First-principles data

## gaseous AsOBr2, name: dibromooxoarsenic
ωB97X-D3(BJ) results
As–O distance: 1.624 Å
central atom–ligand distance d(As–Br): 2.312 Å
∠Br–As–Br: 103 °
minimum bond angle θ(Br–As–O): 111 °
θ_max(Br–As–O): 112 °

## amorphous In-Ga-Zn oxide (In:Ga:Zn = 1:3:6), Ga atom (bonded to 4 O at 1.83 to 1.88 Å), defect-free, quenched sample 1
HSE06 on r2SCAN geometries results
remark: such values missed their lab check; a learned potential made the glass
⁷¹Ga QCC (C_Q): 19.2 MHz

## bare Cu(100), ordered monolayer of the thiol C18H38S (R-SH → RS* + ½ H2, R = octadecyl), 4.51 molecules per nm², 2 per cell
rev-vdW-DF2 results
remark: this kind of calculation missed its lab check; without the metal adatoms that real thiolates bind
adlayer thickness from the outermost atom of the uncoated surface to that of the adsorbates, disregarding hydrogen: 20.3 Å

## hydrogen-passivated Si0.5Ge0.5(100)-2×1 surface with a single H bonded to every dimer atom, etch step (*GeH)(*Si)2SiH + HF(g) → (*Si)2SiHF + *GeH2 (HF breaking the Si-Ge dimer bond), at the Si that starts bonded to H at 1.49, Si at 2.35, Si at 2.36 and Ge at 2.46 Å, whose 2.46 Å bond breaks, 1.22 nm² cell
rev-vdW-DF2//r2SCAN+rVV10 results
remark: r2SCAN+rVV10 missed its lab check on barriers; one random arrangement of the alloy
E(TS) − E(adsorbed reactants): 1.27 eV
barrier height relative to the separated reactants: 1.11 eV
backward activation energy Ea,b: 2.18 eV

## gas-phase dissociative ionization e⁻ + Ni(iPr-amd) → Ni⁺ + iPr-amd + 2 e⁻, iPr-amd: N,N'-diisopropylacetamidinato
r2SCAN-D4//ωB97X-D3(BJ) results
remark: not checked against measurements
minimum energy thermochemically required for the reaction at 0 K: 11.48 eV

## two-atom system of uncharged Nb and Tc in free space, lowest electronic state found, the interaction energy over the bare nuclei's repulsion
scalar-relativistic r2SCAN results
remark: not checked against measurements
screening function χ at an internuclear separation of 0.7 Å: 0.0237
screening function χ at an internuclear separation of 0.8 Å: 0.0162
screening function χ at an internuclear separation of 0.9 Å: 0.0107

## the gas-phase dissociation GaMe(OEt) → GaMe + OEt
CCSD(T)//ωB97X-D3(BJ) results
remark: not checked against measurements; a structure keeps a stray imaginary mode
D_0: 2.34 eV

## ScCl2(C2H4) + Cl⁻ channel of DEA to gaseous ScCl3(C2H4)
PBE0-D3(BJ)//ωB97X-D3(BJ) results
remark: not checked against measurements
minimum energy thermochemically required for the reaction at 0 K: 0.85 eV